Simulation summary

| formula | functional | remark | result |
|---|---|---|---|
| single Ta atom on freestanding 1H-NbS2 monolayer with one S vacancy in the top S layer | r²SCAN+rVV10 on rev-vdW-DF2 geometries | not checked against measurements; noisy, as this method makes the sheet falsely magnetic | penetration barrier through the sheet from the most stable site 1.85 eV |
| the gas-phase reaction Al(CH3CH(CH2)CH3)2(CH3) → Al(CH3CH(CH2)CH3)(CH3)2 + CH3CHCH2 | CCSD(T)//PBE0-D3(BJ) | the same calculation in ωB97M-V missed its lab check on main-group barriers | transition-state enthalpy relative to reactants at 298 K, one step 152.3 kJ mol⁻¹ |